Relaxed structures from a DFT study of CH2C(O)CHC(CH)O adsorbed on Al/Ru-terminated RuAl(110)

They can include metastable forms and reference structures, such as a clean host or a free molecule. Learned potentials proposed many of the starting structures, and made any amorphous part.

A slab (Al32C5H4O2Ru32), relaxed in rev-vdW-DF2 with the first 32 atoms held:
75
Lattice="10.3674 0 0 -3.4558 9.7744 0 0 0 22.5" pbc="T T F"
Ru 0.864 1.222 6
Al 3.456 1.222 6
Ru 6.048 1.222 6
Al 8.639 1.222 6
Al 0 3.665 6
Ru 2.592 3.665 6
Al 5.184 3.665 6
Ru 7.776 3.665 6
Ru -0.864 6.109 6
Al 1.728 6.109 6
Ru 4.32 6.109 6
Al 6.912 6.109 6
Al -1.728 8.553 6
Ru 0.864 8.553 6
Al 3.456 8.553 6
Ru 6.048 8.553 6
Al 0 0 8.116
Ru 2.592 0 8.116
Al 5.184 0 8.116
Ru 7.776 0 8.116
Ru -0.864 2.444 8.116
Al 1.728 2.444 8.116
Ru 4.32 2.444 8.116
Al 6.912 2.444 8.116
Al -1.728 4.887 8.116
Ru 0.864 4.887 8.116
Al 3.456 4.887 8.116
Ru 6.048 4.887 8.116
Ru -2.592 7.331 8.116
Al 0 7.331 8.116
Ru 2.592 7.331 8.116
Al 5.184 7.331 8.116
Al 3.466 1.227 10.246
Ru 6.043 1.223 10.214
Al 8.637 1.208 10.198
Al 0.008 3.671 10.189
Ru 2.601 3.654 10.233
Al 5.202 3.678 10.17
Ru 7.784 3.653 10.214
Ru -0.876 6.11 10.208
Al 1.733 6.106 10.2
Ru 4.313 6.096 10.199
Al 6.912 6.1 10.239
Al -1.727 8.541 10.24
Al 3.463 8.546 10.204
Ru 6.063 8.547 10.235
Ru 0.861 8.557 10.193
Ru 0.891 1.231 10.289
Ru 9.402 2.529 12.247
Ru 7.722 0.027 12.286
Al 10.299 0.064 12.289
Al 6.865 2.44 12.344
Ru 5.97 4.825 12.303
Ru 0.799 4.933 12.264
Al 8.566 4.929 12.343
Al 0.025 7.306 12.294
Ru 2.605 7.317 12.286
Al 5.179 7.297 12.286
Al 1.768 9.733 12.289
Ru 4.304 2.439 12.413
Al 1.664 2.555 12.389
Al 3.411 4.883 12.36
Ru 7.775 7.301 12.442
Ru -0.742 9.678 12.464
C 3.639 1.217 13.912
O 1.336 2.002 14.107
O 6.472 9.59 14.072
C 2.232 1.008 14.263
C -2.863 8.774 14.392
C -1.537 9.396 14.515
H 4.379 0.828 14.634
C 7.298 7.4 14.657
H 6.288 7.091 14.931
H -0.785 8.805 15.044
H -2.27 6.851 15.161

A slab (Al32C5H4O2Ru32), relaxed in rev-vdW-DF2 with the first 32 atoms held:
75
Lattice="10.3674 0 0 -3.4558 9.7744 0 0 0 22.5" pbc="T T F"
Ru 0.864 1.222 6
Al 3.456 1.222 6
Ru 6.048 1.222 6
Al 8.639 1.222 6
Al 0 3.665 6
Ru 2.592 3.665 6
Al 5.184 3.665 6
Ru 7.776 3.665 6
Ru -0.864 6.109 6
Al 1.728 6.109 6
Ru 4.32 6.109 6
Al 6.912 6.109 6
Al -1.728 8.553 6
Ru 0.864 8.553 6
Al 3.456 8.553 6
Ru 6.048 8.553 6
Al 0 0 8.116
Ru 2.592 0 8.116
Al 5.184 0 8.116
Ru 7.776 0 8.116
Ru -0.864 2.444 8.116
Al 1.728 2.444 8.116
Ru 4.32 2.444 8.116
Al 6.912 2.444 8.116
Al -1.728 4.887 8.116
Ru 0.864 4.887 8.116
Al 3.456 4.887 8.116
Ru 6.048 4.887 8.116
Ru -2.592 7.331 8.116
Al 0 7.331 8.116
Ru 2.592 7.331 8.116
Al 5.184 7.331 8.116
Ru 0.854 1.21 10.199
Al 3.448 1.226 10.204
Ru 6.051 1.217 10.214
Al 8.646 1.242 10.17
Al -0.008 3.662 10.239
Ru 2.581 3.678 10.235
Al 5.171 3.658 10.198
Ru 7.761 3.669 10.214
Ru -0.859 6.098 10.208
Al 1.716 6.106 10.239
Al 6.915 6.118 10.189
Al -1.732 8.556 10.2
Ru 0.87 8.551 10.192
Al 3.457 8.564 10.246
Ru 6.034 8.557 10.233
Ru 4.32 6.137 10.289
Ru 6.163 4.818 12.246
Ru 2.575 0.008 12.286
Al 5.132 0.022 12.289
Ru 9.47 2.349 12.303
Al 1.697 2.427 12.285
Ru 4.364 2.401 12.285
Al 6.924 2.396 12.344
Al -1.663 4.832 12.343
Al 3.541 4.843 12.288
Ru -2.527 7.285 12.264
Al -0.032 7.346 12.293
Ru 0.836 4.877 12.441
Al 5.31 7.306 12.39
Al 6.922 9.73 12.361
Ru 4.32 9.756 12.415
Ru 2.459 7.412 12.464
C 3.389 8.72 13.914
O 3.426 4.405 14.07
O 4.896 6.809 14.107
C 3.66 7.323 14.263
C 2.312 5.107 14.389
C 2.456 6.564 14.513
H 2.774 9.286 14.635
C 1.087 4.454 14.656
H 1.133 3.399 14.929
H 1.648 7.076 15.043
H 0.302 5.025 15.16

A slab (Al32C5H4O2Ru32), relaxed in rev-vdW-DF2 with the first 32 atoms held:
75
Lattice="10.3674 0 0 -3.4558 9.7744 0 0 0 22.5" pbc="T T F"
Ru 0.864 1.222 6
Al 3.456 1.222 6
Ru 6.048 1.222 6
Al 8.639 1.222 6
Al 0 3.665 6
Ru 2.592 3.665 6
Al 5.184 3.665 6
Ru 7.776 3.665 6
Ru -0.864 6.109 6
Al 1.728 6.109 6
Ru 4.32 6.109 6
Al 6.912 6.109 6
Al -1.728 8.553 6
Ru 0.864 8.553 6
Al 3.456 8.553 6
Ru 6.048 8.553 6
Al 0 0 8.116
Ru 2.592 0 8.116
Al 5.184 0 8.116
Ru 7.776 0 8.116
Ru -0.864 2.444 8.116
Al 1.728 2.444 8.116
Ru 4.32 2.444 8.116
Al 6.912 2.444 8.116
Al -1.728 4.887 8.116
Ru 0.864 4.887 8.116
Al 3.456 4.887 8.116
Ru 6.048 4.887 8.116
Ru -2.592 7.331 8.116
Al 0 7.331 8.116
Ru 2.592 7.331 8.116
Al 5.184 7.331 8.116
Al 3.468 1.219 10.244
Ru 6.044 1.239 10.208
Al 8.65 1.212 10.178
Al 0.012 3.674 10.17
Ru 2.592 3.656 10.214
Al 5.186 3.68 10.186
Ru 7.775 3.657 10.222
Ru -0.896 6.108 10.204
Al 1.723 6.102 10.207
Ru 4.306 6.099 10.192
Al 6.893 6.104 10.224
Al -1.71 8.549 10.239
Al 3.474 8.542 10.197
Ru 0.876 8.557 10.183
Ru 0.889 1.213 10.295
Ru 6.089 8.556 10.298
Ru 9.342 2.586 12.226
Ru 7.747 0.066 12.258
Ru 0.819 4.851 12.277
Ru 5.953 4.86 12.301
Al 8.558 4.979 12.339
Al 0.073 7.222 12.259
Ru 2.617 7.321 12.293
Al 5.15 7.31 12.301
Al 1.821 9.739 12.277
Ru 4.209 2.43 12.427
Al 1.643 2.501 12.371
Al 6.803 2.468 12.366
Al 3.4 4.878 12.368
Ru -2.567 7.342 12.437
Al -0.044 0.209 12.467
Ru -0.619 9.583 12.468
C 3.462 1.283 13.937
O 1 1.484 13.873
O 6.704 8.747 13.908
C 2.132 0.768 14.211
C -2.482 8.246 14.387
C -1.343 9.142 14.525
H 4.229 1.009 14.681
C 7.898 6.851 14.66
H 6.96 6.37 14.941
H -1.569 6.429 15.111
H -0.502 8.75 15.103

A slab (Al32C5H4O2Ru32), relaxed in rev-vdW-DF2 with the first 32 atoms held:
75
Lattice="10.3674 0 0 -3.4558 9.7744 0 0 0 22.5" pbc="T T F"
Ru 0.864 1.222 6
Al 3.456 1.222 6
Ru 6.048 1.222 6
Al 8.639 1.222 6
Al 0 3.665 6
Ru 2.592 3.665 6
Al 5.184 3.665 6
Ru 7.776 3.665 6
Ru -0.864 6.109 6
Al 1.728 6.109 6
Ru 4.32 6.109 6
Al 6.912 6.109 6
Al -1.728 8.553 6
Ru 0.864 8.553 6
Al 3.456 8.553 6
Ru 6.048 8.553 6
Al 0 0 8.116
Ru 2.592 0 8.116
Al 5.184 0 8.116
Ru 7.776 0 8.116
Ru -0.864 2.444 8.116
Al 1.728 2.444 8.116
Ru 4.32 2.444 8.116
Al 6.912 2.444 8.116
Al -1.728 4.887 8.116
Ru 0.864 4.887 8.116
Al 3.456 4.887 8.116
Ru 6.048 4.887 8.116
Ru -2.592 7.331 8.116
Al 0 7.331 8.116
Ru 2.592 7.331 8.116
Al 5.184 7.331 8.116
Ru 0.882 1.215 10.214
Ru 6.057 1.234 10.223
Al 8.662 1.254 10.195
Al 0.019 3.674 10.216
Ru 2.594 3.669 10.232
Al 5.17 3.667 10.202
Ru 7.78 3.675 10.173
Ru -0.875 6.09 10.212
Ru 4.295 6.104 10.218
Al 6.887 6.104 10.215
Al 3.45 8.521 10.204
Al -1.744 8.555 10.19
Ru 0.854 8.552 10.245
Ru 6.033 8.568 10.218
Al 3.47 1.227 10.274
Al 1.721 6.099 10.258
Al -0.156 7.342 12.238
Al 1.934 9.701 12.206
Ru 4.475 9.731 12.24
Al 6.966 2.437 12.277
Ru -0.868 2.503 12.3
Al 1.693 2.495 12.28
Ru 6.026 4.807 12.297
Al 3.449 4.851 12.322
Al 8.555 4.91 12.3
Ru 7.673 7.387 12.272
Ru 2.583 0.001 12.45
Al 0.055 0.085 12.361
Ru 0.865 4.925 12.406
Al 5.168 7.242 12.371
Ru 4.253 2.431 12.485
Ru 2.638 7.327 12.453
O 5.198 0.777 13.842
C 2.963 1.505 13.904
O 0.303 6.502 13.892
C 3.895 0.415 14.142
C 1.074 7.64 14.177
C 0.115 8.811 14.323
C 2.402 7.508 14.646
H 2.284 1.869 14.687
H -0.76 8.554 14.929
H 2.695 6.538 15.055
H 2.863 8.383 15.109
